CoCu2In2 (#156) by PBEsol+SOC => density of states within about 0.2 eV of the Fermi level 0.738 states/eV per atom, largest orbital moment on one atom, in size 0.070 μB
Mg3Hf3NiPd5 (#35) by rev-vdW-DF2 => calculated band gap 0.0 eV
Hg3SSe2 (P3m1), -0.8% uniaxial strain along [11-20] by DFT (r2SCAN) => lattice constant a 4.317 Å, lattice constant c 21.20 Å, density 7.735 g/cm³, mean distance to the nearest neighbour 2.627 Å, shortest distance from Hg to its first shell of neighbours 2.569 Å, longest distance from Hg to its first shell of neighbours 2.693 Å
LaTiNO2 (I212121) by MACE-MPA-0+D3(BJ) (machine-learned potential) => formation energy -2.9 eV per atom